Computed values

formula & case & theory & remark & intensity-weighted harmonic frequency ΣI_iω_i/ΣI_i [cm⁻¹] \\
\hline
β-Si3N4(0001) with 6.0 NH2/nm² and 6.0 NH/nm² & band of the rock of NH2 bonded to Si (2 modes per cell) at the reacting site after the step N-H* + Mo(NtBu)2(NMe2)2 → N-Mo(NtBu)2(NMe2)* + HNMe2, supercell cross-section 1.5 nm² & DFT-PBEsol & such values missed their lab check in r2SCAN+rVV10; the product may have lower forms & 878 \\